a-InGaZnO4 cooled at a rate of 3 × 10¹² K/s, Zn atom (bonded to 4 O; 3.98 Å from the defect) at interstitial H (charge -1; as a hydroxyl; nearest metals Ga at 2.4 Å, Ga at 2.5 Å, Zn at 2.5 Å, Ga at 2.8 Å and In at 2.8 Å) by r2SCAN (remark: not checked against measurements; a learned potential made the glass; the structure isn't a minimum in HSE06; metals trap two of the electrons, and in HSE06 such forms are almost never as stable as charge +1; includes a lasting rearrangement of the glass; without the cell's charged background, about 0.2 eV higher per unit of positive charge; with the core hole its sign may differ) → initial-state contribution to the Zn 1s binding energy shift from the average over Zn atoms in the defect-free film 0.23 eV, initial-state Zn 1s core-level binding energy shift relative to the same atom in the defect-free structure 0.11 eV